DFT results

Si(100)(2×1) with Cl–Si–Si–Cl dimers after replacement of Cl by F to a coverage of 3.4 × 10¹⁴ atoms/cm², recoil ejection of F from the surface, F coordinated to 1 Si of the surface, topmost atom 0.42 Å higher, F kicked straight out along the normal, lateral cell area 1.18 nm², 0 K
functional: HSE06 on r2SCAN geometries
remark: the same calculation in r2SCAN missed its lab check on differences between elements' cohesive energies
energy required to fully detach neutral F without re-optimisation of any atomic positions: 5.64 eV